HfTi4S10 [P-3m1], neutral S vacancy (site 5 of 5), 45-atom cell; r²SCAN+D3(BJ); average outward displacement of the defect's nearest neighbors 0.005 angstrom; maximum atomic displacement in the host lattice 0.058 angstrom
Ba2Au3Ge [Pmm2], neutral Ge-on-Au antisite (next to 1 Au and 2 Ge), 24-atom cell; r2SCAN; average outward displacement of the defect's nearest neighbors -0.081 angstrom; maximum atomic displacement in the host lattice 0.135 angstrom
ZrNb3C3 [R3m], neutral Nb vacancy (site 3 of 3), 28-atom cell; r2SCAN; average outward displacement of the defect's nearest neighbors 0.063 angstrom; maximum atomic displacement in the host lattice 0.136 angstrom
Be₁₂Nb [I4/mmm], neutral niobium-on-beryllium antisite defect (Nb_Be) (12-fold site), 52-atom cell; r2SCAN; average outward displacement of the defect's nearest neighbors 0.131 angstrom; maximum atomic displacement in the host lattice 0.201 angstrom
Ga4N3As [Pm], neutral N vacancy (site 3 of 3), 32-atom cell; r2SCAN; average outward displacement of the defect's nearest neighbors 0.002 angstrom; maximum atomic displacement in the host lattice 0.580 angstrom
Y6As3TeS2 [C2/m], neutral Te-on-As antisite (site 1 of 2), 36-atom cell; r2SCAN; average outward displacement of the defect's nearest neighbors 0.149 angstrom; maximum atomic displacement in the host lattice 0.166 angstrom
In₂Ga₃P₄As [Cm], neutral indium vacancy (V_In) (next to 3 As and 1 P), 30-atom cell; r2SCAN; average outward displacement of the defect's nearest neighbors -0.398 angstrom; maximum atomic displacement in the host lattice 0.452 angstrom
Sc₃InO [Pm3̄m], neutral oxygen vacancy (V_O), 35-atom cell; r2SCAN; average outward displacement of the defect's nearest neighbors 0.010 angstrom; maximum atomic displacement in the host lattice 0.029 angstrom